At the HSE06 (relaxed in HSE06) level, substitutional Cl on the O site in amorphous In-Zn-O (In:Zn = 1:2) (at an O site originally bonded to Zn at 1.96 Å, Zn at 2.03 Å, In at 2.06 Å, In at 2.46 Å, Fermi level at the conduction band minimum, against ½Cl2 and ½O2) (remark: a learned potential made the glass; not checked against measurements; one site in one model; includes a lasting rearrangement of the glass) shows an energy required to form the defect in charge state +1 of 0.92 eV.
According to DFT-HSE06, Ca on Al's site next to Zr on Al's site in alpha-Al2O3 (R-3c) (in its lowest form at each charge) (remark: the supercell may bias an open shell's anisotropy; not checked against measurements) has a ΔE^f (q = +1, EF = Ev, hydrostatic, ΔV/V0 = -1.5%) of 567 meV, a ΔE^f (q = +1, EF = Ev, hydrostatic, ΔV/V0 = +1.5%) of -554 meV, a strain-induced shift in formation energy under -2% in-plane biaxial strain on (001), q = +1, EF = E_VBM of 1405 meV, a strain-induced shift in formation energy under +2% in-plane biaxial strain on (001), q = +1, EF = E_VBM of -1132 meV, a formation energy at -1% strain under [100] uniaxial stress relative to the unstrained crystal, charge state +1, energetically most favourable orientation, Fermi level at the valence band maximum of 222 meV and a formation energy at +1% strain under [100] uniaxial stress relative to the unstrained crystal, charge state +1, energetically most favourable orientation, Fermi level at the valence band maximum of -233 meV.
At the ωB97M-V on a saddle from the learned potential OrbMol-v2 level, the gas-phase oxidative addition TaHCp2 + PH3 → TaH2(PH2)Cp2 (remark: not checked against measurements; DFT didn't confirm this saddle; strong spin-orbit coupling is left out) shows an electronic energy of the transition state with respect to the separated reactants, triplet pathway of 165.9 kJ mol⁻¹.
At the DFT-r2SCAN level, a Zn atom (bonded to 5 O and 1 H; to 5 O without the defect; 1.80 Å from the defect) at interstitial H (charge -1; as H on metal; nearest metals Ga at 1.6 Å, Zn at 1.8 Å, Ga at 2.8 Å, Ga at 2.9 Å and In at 3.1 Å) in a-InGaZnO (In:Ga:Zn = 1:4:1) (remark: not checked against measurements; a learned potential made the glass; usually not the lowest form at this charge; includes a lasting rearrangement of the glass; without the cell's charged background, about 0.2 eV higher per unit of positive charge; with the core hole its sign may differ) shows an initial-state Zn 1s binding energy relative to the average for zinc in the defect-free film of 0.10 eV and a Zn 1s binding energy shift in the initial-state approximation, relative to the same atom without the defect of -0.09 eV.